DFT results

r2SCAN+rVV10//rev-vdW-DF2 run on H2O adsorbed on the Cu(111) surface (remark: the same calculation in rev-vdW-DF2 missed its lab check on binding energies) finished: ΔG of adsorption at 200 °C and a pressure of 10 Pa, harmonic adsorbate model = 0.56 eV, ΔG of adsorption at 300 °C and a pressure of 10 Pa, harmonic adsorbate model = 0.75 eV, ΔG of adsorption at 400 °C and a pressure of 10 Pa, harmonic adsorbate model = 0.94 eV
RPBE//rev-vdW-DF2 run on Mo2N(001) slab (β phase, Mo/N termination) with MoO2Br2 adsorbed (remark: the same calculation in rev-vdW-DF2 missed its lab check on binding energies) finished: ΔG of adsorption at 200 °C and a pressure of 10 Pa, harmonic adsorbate model = -2.12 eV, ΔG of adsorption at 300 °C and a pressure of 10 Pa, harmonic adsorbate model = -1.81 eV, ΔG of adsorption at 400 °C and a pressure of 10 Pa, harmonic adsorbate model = -1.52 eV
rev-vdW-DF2 run on PH3 adsorbed on the Co(0001) surface (remark: this method missed its lab check on binding energies; some starts fell apart, so it may be short-lived) finished: ΔG of adsorption at 200 °C and a pressure of 10 Pa, harmonic adsorbate model = -0.19 eV, ΔG of adsorption at 300 °C and a pressure of 10 Pa, harmonic adsorbate model = 0.03 eV, ΔG of adsorption at 400 °C and a pressure of 10 Pa, harmonic adsorbate model = 0.24 eV
rev-vdW-DF2 run on ZnCl2 adsorbed on the Ru(0001) surface (remark: this method missed its lab check on binding energies; some starts fell apart, so it may be short-lived) finished: ΔG of adsorption at 200 °C and a pressure of 10 Pa, harmonic adsorbate model = -0.83 eV, ΔG of adsorption at 300 °C and a pressure of 10 Pa, harmonic adsorbate model = -0.60 eV, ΔG of adsorption at 400 °C and a pressure of 10 Pa, harmonic adsorbate model = -0.38 eV